Formula & Symmetry & Case & Functional & Remark & Result & observed \\
\hline
4H-Si & P63/mmc & - & CHGNet 0.3.0 (machine-learned potential) & - & single-crystal elastic constant C44 41.53 GPa; polycrystalline Poisson's ratio ν (Hill average) 0.254; estimated Vickers hardness (empirical correlation) 6.650 GPa; longitudinal sound velocity v$_{l}$ (polycrystalline) 7.630 km/s; transverse sound velocity v$_{t}$ of the polycrystalline aggregate 4.383 km/s; θ$_{D}$^el 530.9 K & Si (Fd-3m): Poisson's ratio = 0.23 (substrate), microindentation hardness = 1150 kgf/mm², longitudinal speed of sound = 8.929 km/s (298 K, quasi-isotropic), transverse speed of sound = 5.33 km/s, Debye temperature = 640 K \\
hexagonal Nb$_{4}$ZnPbC$_{2}$ & P$\bar{6}$m2 & - & MACE-MPA-0 (machine-learned potential) & - & formation energy -0.34 eV per atom & - \\
zinc blende CdS & - & biaxial ε$_{∥}$ = +0.75%, (110) plane & GGA-PBEsol & doubtful & ⟨ε$_{∞}$⟩ 6.503; polarization-averaged long-wavelength refractive index 2.550 & unstrained CdS (hawleyite, F-43m): refractive index = 2.5 (at 589 nm); unstrained CdS (zincblende, F-43m): electronic permittivity = 5.27 \\
rhombohedral Zn$_{7}$S$_{2}$Se$_{5}$ & R3m & +0.75% [0001] uniaxial strain & GGA-PBE & - & lattice parameter a 3.991 Å; c lattice constant 69.09 Å; ρ$_{calc}$ 4.791 g/cm^3; average nearest-neighbor distance 2.435 Å; distance from zinc to the closest atom in its first coordination shell 2.365 Å; longest Zn–neighbour distance in the first coordination sphere 2.495 Å & - \\
trigonal TaWN$_{2}$ & P3m1 & +1% [0001] uniaxial strain & r2SCAN meta-GGA & - & calculated band-gap energy 0.00 eV & - \\
SiGe & I-4m2 & -2.4% biaxial strain in the (001) plane & GGA-PBE & - & wavenumber of the lowest-lying optical phonon at the Brillouin zone centre (negative if imaginary) 87.88 cm⁻¹ & - \\
Cs2BiSbTe4 & C2/m & - & GGA-PBEsol & doubtful & directionally averaged hole effective mass (harmonic mean) 0.704 mₑ & - \\
orthorhombic TiTaO$_{4}$ & Cmmm & -2% [010] uniaxial strain & GGA-PBE & - & atomic volume 11.3 Å³ per atom & - \\
trigonal Cs$_{2}$Bi$_{2}$Fe$_{2}$O$_{7}$ & P$\bar{3}$m1 & - & PBE+U & - & maximum atom-resolved spin moment 4.170 Bohr magnetons & - \\
hexagonal TaMoSe$_{4}$ & P$\bar{6}$m2 & +3% [11$\bar{2}$0] uniaxial strain & PBE+D3(BJ) & - & lattice parameter a 3.357 Å; c lattice constant 12.62 Å; ρ$_{calc}$ 7.850 g/cm^3; average nearest-neighbor distance 2.553 Å; distance from tantalum to the closest atom in its first coordination shell 2.572 Å; longest Ta–neighbour distance in the first coordination sphere 2.597 Å & - \\
monoclinic Rb$_{4}$Pd$_{3}$Ni$_{3}$S$_{8}$ & C2 & - & GGA-PBEsol & doubtful: it includes the strain energy of another functional's geometry & formation energy -0.86 eV per atom & - \\
CuBiBr4 & Cmmm & - & SevenNet-l3i5 (machine-learned potential) & doubtful: it relaxed to a cell whose proportions differ from the given one's by over 8%; without LO-TO splitting & top zone-centre optical mode 172 cm⁻¹ & - \\
monoclinic Ta$_{3}$V$_{3}$B$_{8}$ & Cm & (001) plane strained biaxially by -3.6%, remaining dimensions unchanged & r2SCAN meta-GGA & - & average nearest-neighbor distance 1.953 Å; distance from tantalum to the closest atom in its first coordination shell 2.257 Å; longest Ta–neighbour distance in the first coordination sphere 2.418 Å & - \\
SnSeS & P1 & +1% biaxial strain in the (001) plane, other dimensions held & DFT-LDA & - & calculated lowest direct bandgap 0.770 eV & - \\
monoclinic IrPtSi$_{2}$ & P2$_{1}$/m & biaxial ε$_{∥}$ = +0.75%, (100) plane & GGA-PBEsol & - & mean density of states in a window of roughly ±0.2 eV centred on E$_{F}$ 0.134 states/eV per atom; strain energy 2.031 meV atom⁻¹; average in-plane normal stress (+ tensile, − compressive) 3.030 GPa & - \\
TiPtSe4 & C2/m & - & DFT-LDA & doubtful & mean density of states in a window of roughly ±0.2 eV centred on E$_{F}$ 0.334 states/eV per atom & - \\